Computed values

Task: estimate the r²SCAN+SOC result for electrons in Sc2TeS2 (space group Immm) (remark: The undoped crystal's own electrons and holes change the coefficient by 10 μV/K or more up to 10¹⁸ per cm³ at 900 K, and the second set's often at heavier doping and lower temperature too. Those values hang on the gap, and on giving electrons and holes the same relaxation time. r2SCAN usually makes a gap too narrow. HSE06 gives these bands a gap of 1.43 eV).
Answer: Seebeck coefficient α for a doping density of 1e+18/cm³ at room temperature -507 uV/K, Seebeck coefficient α for a doping density of 1e+19/cm³ at room temperature -311 uV/K, Seebeck coefficient α for a doping density of 1e+20/cm³ at room temperature -135 uV/K and Seebeck coefficient α for a doping density of 1e+21/cm³ at room temperature -53 uV/K

Task: estimate the hybrid DFT (HSE06) result for O 1s in ilmenite-type nickel titanium trioxide.
Answer: BE relative to the VBM 526.75 eV

Task: estimate the r²SCAN+U result for MgFeP4O12 (space group C2/c).
Answer: Mg RMS displacement per axis at 298 K 0.081 Å, Fe RMS displacement per axis at 298 K 0.078 Å, P RMS displacement per axis at 298 K 0.074 Å and O RMS displacement per axis at 298 K 0.103 Å

Q: What does r²SCAN+SOC give for hole-type charge carriers in claudetite II (arsenious oxide)?
A: The Seebeck coefficient α for a doping density of 1e+18/cm³ at 600 K is 656 uV/K, the Seebeck coefficient α for a doping density of 1e+19/cm³ at 600 K is 458 uV/K, the Seebeck coefficient α for a doping density of 1e+20/cm³ at 600 K is 264 uV/K and the Seebeck coefficient α for a doping density of 1e+21/cm³ at 600 K is 96 uV/K.

As measured, Ga2S3 (γ, F-43m) has a zone-centre LO phonon of 10.8 THz (298 K, infrared reflectivity).
Task: estimate the DFT (r2SCAN) result for hexagonal digallium trisulfide.
Answer: strongest IR peak position 323 cm⁻¹, integrated IR intensity (strongest peak) 406 km/mol, total IR intensity 1607 km/mol and maximum polar LO phonon wavenumber 427 cm⁻¹

Task: estimate the r²SCAN+SOC result for hole-type charge carriers in AgAsO6Te (space group #163) (remark: The undoped crystal's own electrons and holes change the coefficient by 10 μV/K or more up to 10¹⁸ per cm³ at 600 K and up to 10¹⁹ at 900 K, and the second set's often at heavier doping and lower temperature too. Those values, of which some even have their sign reversed, hang on the gap, and on giving electrons and holes the same relaxation time. r2SCAN usually makes a gap too narrow. HSE06 gives these bands a gap of 2.06 eV).
Answer: Seebeck coefficient α for a doping density of 1e+18/cm³ at 600 K 778 uV/K, Seebeck coefficient α for a doping density of 1e+19/cm³ at 600 K 616 uV/K, Seebeck coefficient α for a doping density of 1e+20/cm³ at 600 K 418 uV/K and Seebeck coefficient α for a doping density of 1e+21/cm³ at 600 K 217 uV/K

Q: What does r²SCAN+SOC give for holes in TaO2 (space group Pbca) (remark: The undoped crystal's own electrons and holes change the coefficient by 10 μV/K or more up to 10²¹ per cm³ at 300 K, up to 10²¹ at 600 K and up to 10²¹ at 900 K, and the second set's often at heavier doping and lower temperature too. Those values, of which some even have their sign reversed, hang on the overlap, and on giving electrons and holes the same relaxation time. r2SCAN can close a real gap. HSE06 gives these bands a gap of 0.45 eV)?
A: The Seebeck coefficient α for a doping density of 1e+18/cm³ at room temperature is -29 uV/K, the Seebeck coefficient α for a doping density of 1e+19/cm³ at room temperature is -22 uV/K, the Seebeck coefficient α for a doping density of 1e+20/cm³ at room temperature is 52 uV/K and the Seebeck coefficient α for a doping density of 1e+21/cm³ at room temperature is 141 uV/K.

Q: What does r²SCAN+SOC give for hole-type charge carriers in In2SSn (space group #122) (remark: The undoped crystal's own electrons and holes change the coefficient by 10 μV/K or more up to 10¹⁹ per cm³ at 300 K, up to 10²⁰ at 600 K and up to 10²⁰ at 900 K, and the second set's often at heavier doping and lower temperature too. Those values, of which some even have their sign reversed, hang on the gap, and on giving electrons and holes the same relaxation time. r2SCAN can close a real gap. HSE06 gives these bands a gap of 0.25 eV)?
A: The maximum S²σ/τ at room temperature is 11 ×10¹⁰ W/(m K² s), the maximum S²σ/τ at 600 K is 32 ×10¹⁰ W/(m K² s) and the maximum S²σ/τ at 900 K is 48 ×10¹⁰ W/(m K² s).